Task: estimate the r²SCAN+rVV10 result for the Ni2PTe2 homobilayer.
Answer: interfacial normal stiffness 46.9 GPa/nm, shear stiffness K_s 4.3 GPa/nm and vertical gap between the layers' outermost atomic centres 3.556 Å

Q: What does r²SCAN with HSE06 band edges give for Si (110) with a NiSi overlayer, with interfacial Hf (remark: this method failed its lab check)?
A: The Schottky barrier Φ_n is 0.39 eV and the Schottky barrier Φ_p is 0.73 eV.